Bis(1-dimethylamino-2-propoxo)copper adsorbed on a full inhibitor layer of (dimethylamino)trimethylsilane (bound by SiMe3(NMe2) + H* → SiC3H9* + C2H7N; 2.8 per nm²), less one molecule per cell, on non-crystalline SiO2 with 4.1 surface OH groups per square nanometer (surface cell area 1.45 nm²) was studied in transition-state theory on r2SCAN+rVV10 (remark: not checked against measurements; one patch of a glass that a learned potential made; the slab has a lower form; with estimated vibrations), where its Arrhenius activation energy of molecular desorption (250 °C) equals 1.00 eV, its log10 of the prefactor of molecular desorption in s⁻¹ (250 °C) equals 19.0, its log10 of the rate constant of molecular desorption in s⁻¹ (150 °C) equals 7.1, its log10 of the rate constant of molecular desorption in s⁻¹ (250 °C) equals 9.4 and its log10 of the rate constant of molecular desorption in s⁻¹ (350 °C) equals 10.9.
Within transition-state theory on r2SCAN+rVV10, bis(ethylcyclopentadienyl)ruthenium adsorbed on a full inhibitor layer of iodoethane (bound by EtI → C2H5* + I*; 1.7 per nm²) on bare TiN(100) (1.78 nm² cell) (remark: not checked against measurements; with estimated vibrations) is found to have a Arrhenius activation energy of molecular desorption (250 °C) of 1.70 eV, a log10 of the prefactor of molecular desorption in s⁻¹ (250 °C) of 17.8, a log10 of the rate constant of molecular desorption in s⁻¹ (150 °C) of -2.5, a log10 of the rate constant of molecular desorption in s⁻¹ (250 °C) of 1.4 and a log10 of the rate constant of molecular desorption in s⁻¹ (350 °C) of 4.1.
Tricarbonyl(trimethylenemethane)ruthenium adsorbed on a full inhibitor layer of butanethiol (bound by BuSH + F* → C4H9S* + HF; 4.2 per nm²), less one molecule per cell, on non-crystalline HfO2 with an areal fluorine density of 6.7 atoms nm⁻² (surface cell area 1.19 nm²) was studied in transition-state theory on rev-vdW-DF2//r2SCAN+rVV10 (remark: not checked against measurements; one patch of a glass that a learned potential made; the slab has a lower form; with estimated vibrations), where its Arrhenius activation energy of molecular desorption (250 °C) equals 0.52 eV, its log10 of the rate constant of molecular desorption in s⁻¹ (150 °C) equals 11.3 and its log10 of the rate constant of molecular desorption in s⁻¹ (250 °C) equals 12.5.
(cyclopentadienyl)tris(dimethylamido)zirconium adsorbed on a full inhibitor layer of aniline (bound by aniline → C6H6N* + ½ H2; 2.7 per nm²), less one molecule per cell, on clean W(110) (surface cell area 1.48 nm²) was studied in transition-state theory on optB88-vdW//r2SCAN+rVV10 (remark: not checked against measurements; with estimated vibrations), where its Arrhenius activation energy of molecular desorption (250 °C) equals 1.51 eV, its log10 of the rate constant of molecular desorption in s⁻¹ (150 °C) equals 6.1, its log10 of the rate constant of molecular desorption in s⁻¹ (250 °C) equals 9.6 and its log10 of the rate constant of molecular desorption in s⁻¹ (350 °C) equals 11.9.
Within transition-state theory on r2SCAN+rVV10, tetrakis(ethylmethylamido)hafnium adsorbed on a full inhibitor layer of pyridine (bound by pyridine → pyridine*; 2.5 per nm²) on bare Ru(0001) (1.57 nm² cell) (remark: not checked against measurements; with estimated vibrations) is found to have a Arrhenius activation energy of molecular desorption (250 °C) of 0.95 eV, a log10 of the prefactor of molecular desorption in s⁻¹ (250 °C) of 20.4, a log10 of the rate constant of molecular desorption in s⁻¹ (150 °C) of 9.1, a log10 of the rate constant of molecular desorption in s⁻¹ (250 °C) of 11.3 and a log10 of the rate constant of molecular desorption in s⁻¹ (350 °C) of 12.8.
Tricarbonyl(1,3-cyclohexadiene)ruthenium adsorbed on a full inhibitor layer of 3-hexyne (bound by hexyne → C6H9* + ½ H2; 2.7 per nm²), less one molecule per cell, on clean Cu(111) (surface cell area 1.48 nm²) was studied in transition-state theory on rev-vdW-DF2//r2SCAN+rVV10 (remark: not checked against measurements; the inhibitors move aside, over an unknown barrier; with estimated vibrations), where its Arrhenius activation energy of molecular desorption (250 °C) equals 0.59 eV, its log10 of the rate constant of molecular desorption in s⁻¹ (150 °C) equals 11.0 and its log10 of the rate constant of molecular desorption in s⁻¹ (250 °C) equals 12.4.